1. orthorhombic Ag2 Ni1 Sn1 (space group Pmm2, No. 25), +1.5% biaxial strain in the (001) plane: PBE average DOS within approximately ±0.2 eV of the Fermi level 0.538 states/eV per atom, strain energy 2.297 meV/atom, mean biaxial stress (tension positive) 1.356 GPa
2. hexagonal N2 Sc1 Ta1 (space group P6_3/mmc, No. 194): PBE average DOS within approximately ±0.2 eV of the Fermi level 0.016 states/eV per atom
3. B2 LuIr, +1% biaxial strain in the (001) plane: MS2 (remark: doubtful) average DOS within approximately ±0.2 eV of the Fermi level 0.252 states/eV per atom, average Fermi velocity 2.671 10⁵ m/s
4. Zr2CSi (space group Pmmn), at 4.5 GPa: vdW-DF-cx average DOS within approximately ±0.2 eV of the Fermi level 0.260 states/eV per atom
5. Ag (space group Fm-3m), +3.6% uniaxial strain along [110], other dimensions held: PBEsol (remark: doubtful: the differences between the cells may be largely numerical noise or rounding) average DOS within approximately ±0.2 eV of the Fermi level 0.286 states/eV per atom, average Fermi velocity 13.71 10⁵ m/s
6. trigonal Nb1 S3 Se1 W1 (space group P3m1, No. 156): LDA average DOS within approximately ±0.2 eV of the Fermi level 0.449 states/eV per atom
7. orthorhombic Si2 Ta1 Ti1 (space group Cmmm, No. 65): LAK average DOS within approximately ±0.2 eV of the Fermi level 0.475 states/eV per atom, average Fermi velocity 5.027 10⁵ m/s
8. orthorhombic C1 Hf2 N3 Zr2 (space group Imm2, No. 44), -1% biaxial strain in the (010) plane: PBE average DOS within approximately ±0.2 eV of the Fermi level 0.258 states/eV per atom
9. hexagonal ordered W0.5Mo0.5Ru3 (space group P-6m2, No. 187): LDA average DOS within approximately ±0.2 eV of the Fermi level 0.976 states/eV per atom
10. AlZrN2 (space group P-3m1): PBE average DOS within approximately ±0.2 eV of the Fermi level 0.242 states/eV per atom, average Fermi velocity 7.013 10⁵ m/s
11. monoclinic La1 O6 Sb1 Ti2 (space group Cm, No. 8), at 4 GPa: AM05 average DOS within approximately ±0.2 eV of the Fermi level 0.168 states/eV per atom
12. CaPbH4 (space group P-6m2): LDA average DOS within approximately ±0.2 eV of the Fermi level 0.060 states/eV per atom
13. cubic Na1 Sn3 (space group Pm-3m, No. 221), +2.4% uniaxial strain along [001], other dimensions held: PBE average DOS within approximately ±0.2 eV of the Fermi level 0.440 states/eV per atom
14. rhombohedral C1 Si1 Ta1 W1 (space group R3m, No. 160), -2% biaxial strain in the (0001) plane: PBE average DOS within approximately ±0.2 eV of the Fermi level 0.747 states/eV per atom, average Fermi velocity 4.189 10⁵ m/s, strain energy 7.515 meV/atom, mean biaxial stress (tension positive) -4.149 GPa
15. tetragonal Cu2 O1 Se1 (space group P-4m2, No. 115), +2.25% shear strain between [100] and [001]: PBE average DOS within approximately ±0.2 eV of the Fermi level 0.442 states/eV per atom, average Fermi velocity 4.617 10⁵ m/s, strain energy 0.056 meV/atom, shear stress 0.054 GPa
16. full-Heusler VMn2Si: BLYP average DOS within approximately ±0.2 eV of the Fermi level 0.638 states/eV per atom, average Fermi velocity 2.360 10⁵ m/s, spin polarisation near the Fermi level -74.33 %, largest single-site spin moment (m_max) 0.700 μB
17. monoclinic Al1 B2 In1 Sb4 (space group Cm, No. 8), -2% biaxial strain in the (001) plane: PBEsol average DOS within approximately ±0.2 eV of the Fermi level 0.139 states/eV per atom, strain energy 7.456 meV/atom, mean biaxial stress (tension positive) -2.482 GPa
18. rhombohedral B1 In1 Sb2 (space group R3m, No. 160): r2SCAN average DOS within approximately ±0.2 eV of the Fermi level 0.183 states/eV per atom, average Fermi velocity 4.488 10⁵ m/s
19. Pt3NiSi4 (space group Pm): LAK average DOS within approximately ±0.2 eV of the Fermi level 0.262 states/eV per atom
20. trigonal S1 Se5 Sn3 (space group P3m1, No. 156), on the lattice of Pt3SSe5: r²SCAN+rVV10 average DOS within approximately ±0.2 eV of the Fermi level 0.196 states/eV per atom
21. Ti2SSe3, sheet, +0.75% uniaxial strain in its plane, at right angles to a shortest lattice vector: LDA (remark: doubtful) average DOS within approximately ±0.2 eV of the Fermi level 0.247 states/eV per atom
22. tetragonal Ba1 Cr1 Sb2 (space group I4/mmm, No. 139), at 4 GPa: LAK average DOS within approximately ±0.2 eV of the Fermi level 0.605 states/eV per atom, largest single-site spin moment (m_max) 3.633 μB
23. monoclinic Ge4 Ni2 Pd1 Ru1 (space group Pm, No. 6), +0.5% biaxial strain in the (001) plane: r2SCAN average DOS within approximately ±0.2 eV of the Fermi level 0.340 states/eV per atom, strain energy 0.498 meV/atom, mean biaxial stress (tension positive) 1.148 GPa
24. 1T-tungsten diselenide: rev-vdW-DF2 average DOS within approximately ±0.2 eV of the Fermi level 0.364 states/eV per atom, average Fermi velocity 4.076 10⁵ m/s, Voigt–Reuss–Hill shear modulus 29.30 GPa, Hill Young's modulus E_H 73.20 GPa, E − E_2H 252.1 meV/atom, isotropic Poisson ratio (VRH) 0.249 [experiment: WSe2 (P63/mmc): Young's modulus 258.6 GPa (monolayer)]
25. tetragonal C1 N1 Nb2 (space group P4/nmm, No. 129), +3% uniaxial strain along [001]: PBE average DOS within approximately ±0.2 eV of the Fermi level 0.460 states/eV per atom, strain energy 14.97 meV/atom, stress along the uniaxial loading direction (positive for tension) 13.83 GPa
26. hexagonal cadmium telluride (CdTe) (space group P6_3/mmc, No. 194): AM05 (remark: doubtful) average DOS within approximately ±0.2 eV of the Fermi level 0.225 states/eV per atom
27. SnSTe (space group P63mc), on the lattice of WSTe: LDA average DOS within approximately ±0.2 eV of the Fermi level 0.584 states/eV per atom
28. Mo2Nb2CN3 (space group P3m1): r2SCAN average DOS within approximately ±0.2 eV of the Fermi level 0.301 states/eV per atom
29. hexagonal Nb1 S4 W1 (space group P-6m2, No. 187): GFN1-xTB (tight binding) average DOS within approximately ±0.2 eV of the Fermi level 0.740 states/eV per atom, Voigt–Reuss–Hill shear modulus 21.63 GPa, Hill Young's modulus E_H 57.59 GPa, C11 153.8 GPa, C12 41.04 GPa, C13 14.26 GPa
30. orthorhombic Cl1 Cu1 Mg1 P1 (space group Pmm2, No. 25): r2SCAN average DOS within approximately ±0.2 eV of the Fermi level 0.239 states/eV per atom, average Fermi velocity 4.700 10⁵ m/s
31. trigonal C3 Ge5 (space group P3m1, No. 156), at 8 GPa: optB86b-vdW average DOS within approximately ±0.2 eV of the Fermi level 0.313 states/eV per atom
32. monoclinic As4 Cr4 Cs1 K1 (space group C2/m, No. 12), at 3 GPa: LDA average DOS within approximately ±0.2 eV of the Fermi level 0.314 states/eV per atom